alpha-cristobalite SiO2 (P43212), (001) surface, 8.8 Å film; r2SCAN+D4; electron affinity χ: 4.15 eV; vs observed: SiO2 (amorphous): electron affinity 0.9 eV (300 K, approximate)
Cs2GeCl6, (111) film, about 11 Å thick, with Ag for the outermost Cs; DFT-PBEsol; theoretical band-gap energy: 1.53 eV
SnPtS2Se2 (P3m1), neutral S vacancy (next to 3 Pt), 24-atom cell, from the pure elements; r2SCAN+D3(BJ); energy of formation: 2.32 eV
In4N3Sb (Pmm2, no. 25); DFT (LDA); E_f: -0.08 eV per atom
ZnSiN2 (R3m, no. 160), (11-20)-oriented surface, d_slab = 4.6 Å; DFT-PBEsol; ionization potential: 5.61 eV
ZnPb (Pm-3m, no. 221), (110)-oriented surface, d_slab = 15.5 Å; RPBE (remark: doubtful: it includes the strain energy of another functional's geometry); surface energy σ: 0.21 J/m2
HfTiN2 (P-3m1, no. 164), C_{N}, dopant: C, 25%; DFT-PBE; D(E) averaged from about 0.4 eV below to about 0.4 eV above EF: 0.330 states/eV per atom
Si2GeSn (P3m1, no. 156), (11-20)-oriented surface, film thickness: 10.3 Å, termination: H; HSEsol; ionization potential: 4.91 eV
orthorhombic CrVO4 (Cmcm), (110) surface, 4.6 Å film; DFT-PBE; ionization potential: 6.58 eV
ScIn3Te4, (100) film, about 8 Å thick; DFT-HSE06; theoretical band-gap energy: 0.94 eV
CdZnTe2 (R3m, no. 160), neutral V_{Zn}, 28-atom simulation cell; DFT-PBE; mean outward displacement of first-shell atoms from the defect site: -0.084 Å; largest displacement of a host atom: 0.286 Å
BiSbSeTe2 (P21/m, no. 11), nanosheet, 1L; PBE+D3; theoretical band-gap energy: 0.72 eV
BaFeCoAs2 (I-4m2); MACE-MPA-0 (machine-learned potential); atomic volume: 19.8 Å³/atom
HfTi6N7 (P-1), neutral Ti vacancy (site 2 of 3), 28-atom cell, from the pure elements; DFT-r2SCAN (remark: doubtful: it includes the strain energy of another functional's geometry); energy of formation: 3.11 eV
ZnGeBr6 (R3, no. 146), nanosheet, layer count 2; PBE+D3(BJ) (remark: doubtful: the reference from which the result counts may be unsound); electron affinity χ: 5.50 eV
L12 HfAl3, (111)-oriented surface, d_slab = 11.7 Å; DFT-PBE; D(E) averaged from about 0.2 eV below to about 0.2 eV above EF: 0.311 states/eV per atom